{"formula": "(0001) face of beta-Si₃N₄ bearing 6.0 NH₂ and 6.0 NH species per square nanometre", "case": "Ta atom (in C8H24N4Ta; bonded to 4 N, and to N of the surface) of the adsorbed product of the step N-H* + Ta(NMe2)5 → N-Ta(NMe2)4* + HNMe2, coverage 0.67 × 10¹⁴ cm⁻²", "xc": "r2SCAN+rVV10", "remark": "the product may have lower forms", "shortest bond length Ta-N [Å]": 2.00, "longest bond length Ta-N [Å]": 2.10, "bond length Ta-N (to the surface) [Å]": 1.99, "height above the adsorbate-free surface's top heavy atom [Å]": 2.1}
{"formula": "decomposition of chemisorbed or physisorbed CH₃C(C)CH₃ to surface-bound CH₃C(C)CH₂ and H on Al/Ni-terminated NiAl(110)", "xc": "harmonic transition-state theory on rev-vdW-DF2", "remark": "this method missed its lab check on barriers; the surface itself rearranges", "log10 of the forward rate constant in s⁻¹ (200 °C)": 0.4, "log10 of the forward rate constant in s⁻¹ (300 °C)": 2.3, "log10 of the forward rate constant in s⁻¹ (400 °C)": 3.6, "log10 of the backward rate constant in s⁻¹ (300 °C, per site at unit coverages)": 6.7}